DFT results

Crystal  Symmetry  System  observed  Theory  Result
Co2RhZn2  I4/mmm  -  -  optB86b-vdW  crystal density 9.46 g/cm³; energy above the lowest-energy combination of other phases 91 meV per atom; Fermi-level density of states 0.65 per eV per atom
HfHO  P-4m2  -  -  r2SCAN  crystal density 10.94 g/cm³; energy above the lowest-energy combination of other phases 70 meV per atom; E_coh 5.94 eV per atom; Fermi-level density of states 0.14 per eV per atom
LaSb2  C2/m  spin polarization neglected  -  r2SCAN+rVV10  crystal density 7.09 g/cm³; E_coh 4.32 eV per atom; Fermi-level density of states 0.384 per eV per atom
Nb6Si  C2/m  -  -  r2SCAN  crystal density 7.98 g/cm³; energy above the lowest-energy combination of other phases 3 meV per atom; E_coh 6.46 eV per atom; Fermi-level density of states 0.87 per eV per atom
FeAlO3  C2/m  -  -  r2SCAN+U  crystal density 4.28 g/cm³; energy above the lowest-energy combination of other phases 48 meV per atom
ordered MoFeGe0.25Si0.75  Pmn2_1  -  -  r2SCAN  crystal density 7.97 g/cm³; energy above the lowest-energy combination of other phases 57 meV per atom; E_coh 5.15 eV per atom; Fermi-level density of states 0.68 per eV per atom
AgNiPS4  I4/mcm  -  -  r2SCAN+rVV10  crystal density 3.94 g/cm³; energy above the lowest-energy combination of other phases 134 meV per atom; E_coh 3.65 eV per atom
Cu2VO3  P-62c  -  -  r2SCAN+U  crystal density 5.58 g/cm³; energy above the lowest-energy combination of other phases 18 meV per atom
GeSb  P-3m1  -  -  r2SCAN+rVV10  crystal density 5.82 g/cm³; E_coh 3.33 eV per atom; Fermi-level density of states 0.131 per eV per atom
Ba3Zn2O5  P21/c  -  -  r2SCAN  crystal density 5.97 g/cm³; energy above the lowest-energy combination of other phases 13 meV per atom; E_coh 4.69 eV per atom
NbGe3  P222_1  -  -  r2SCAN  crystal density 7.18 g/cm³; energy above the lowest-energy combination of other phases 103 meV per atom; E_coh 4.66 eV per atom; Fermi-level density of states 0.35 per eV per atom
BaFeSi4O10  P4/ncc  -  density = 3.4 g/cm³ (gillespite)  r2SCAN+U  crystal density 3.35 g/cm³; energy above the lowest-energy combination of other phases -1 meV per atom